DFT results

tetragonal CdZn2STe2 in I-4m2, uniaxial strain ∥ [001]: -1.5% by PBEsol -> atomic volume 26.5 Å³ per atom
tetragonal CoNi5 in P4/mmm, uniaxial strain ∥ [110]: +1.6%, transverse dimensions constant by r²SCAN (remark: without LO-TO splitting) -> highest Γ-point phonon frequency 287 1/cm
monoclinic ordered ZrPtSTe2.5Se0.5 in Cm by HSE06 -> ΔEf -0.79 eV per atom
Ag2HfSe3 in Imm2 by PBEsol -> B0 53 GPa
CaPtGeSi2 in I4mm by HSE06 -> DOS within ~0.2 eV of EF 0.235 states/eV per atom
trigonal YSc3In2N6 in P3m1, biaxially strained by +1.5% in the (10-10) plane by r²SCAN+D3(BJ)-ATM+SOC -> atomic volume 12.5 Å³ per atom
orthorhombic Mn2InB2 in Cmmm by r²SCAN -> DOS within ~0.4 eV of EF 0.550 states/eV per atom, max. Γ phonon freq. (computed cell) 926.9 1/cm
monoclinic PbGe3Se2Te2 in Cm by HSE06 -> ΔEf -0.20 eV per atom